Computed values

| crystal | space group | case | method | result |
|---|---|---|---|---|
| hexagonal Ba3Ir(CN)3 | #176 | interstitial hydrogen atom | r2SCAN with HSE06 band edges | (1+/1-) defect level above the top of the valence band 0.67 eV; (1+/1-) defect level below the bottom of the conduction band 0.47 eV |
| Zn2SiO4-III | #62 | chlorine substitutional on oxygen, crystallographic site 8d, x/a = 0.16, y/b = 0.55, z/c = 0.8 | HSE06 | (1+/0) defect level above the top of the valence band 4.58 eV; donor ionization energy (1+/0) 0.12 eV |